First-principles data

[r2SCAN] low-density amorphous InGaZnO4 (4.75 g/cm³), O atom (bonded to 1 In, 1 Ga and 2 Zn; 3.26 Å from the defect) at interstitial H (charge +1; as a hydroxyl; nearest metals Zn at 2.3 Å, Zn at 2.4 Å, In at 2.6 Å, Zn at 2.7 Å and Ga at 2.9 Å) (remark: such values missed their lab check; a learned potential made the glass): ¹⁷O QCC (C_Q) = 3.28 MHz, η (EFG) = 0.55